crystal & space group & functional & result \\
\hline
H$_3$SiTe & P$\bar{1}$, no. 2 & r2SCAN+rVV10 & nearest-neighbour bond length d(Si–H) 1.48 angstrom; nearest-neighbour bond length d(Si–Te) 2.51 angstrom \\
Ag2PdSnF8 & P-1 & r²SCAN & silver 4d occupation number per atom 9.9; occupied Ag 4d band centre relative to the VBM -1.05 eV; palladium 4d occupation number per atom 8.5; occupied Pd 4d band centre relative to the VBM -1.45 eV; tin 5s occupation number per atom 0.5; occupied Sn 5s band centre relative to the VBM -8.61 eV \\